DFT results

Compound & Symmetry & Method & Vibrational free energy at 50 K [meV per atom] & Vibrational free energy at 100 K [meV per atom] & Vibrational free energy at 200 K [meV per atom] & Vibrational free energy at 298 K [meV per atom] & Vibrational free energy at 600 K [meV per atom] & Vibrational free energy at 1000 K [meV per atom] \\
\hline
Ba2CuGaS4 & P21/m & r²SCAN & 29 & 24 & 3 & -30 & -173 & -422 \\
TiAlCa$_{2}$Si$_{2}$O$_{9}$F & P1 & r²SCAN & 84 & 83 & 76 & 64 & -7 & -154 \\